Pd2In3Sn in Pmma, no. 51 | a learned potential, quasi-harmonic to first order, on a structure that the potential relaxed and DFT didn't | coefficient of linear thermal expansion parallel to c at 300 K (machine learning force field): 14.4 ppm/K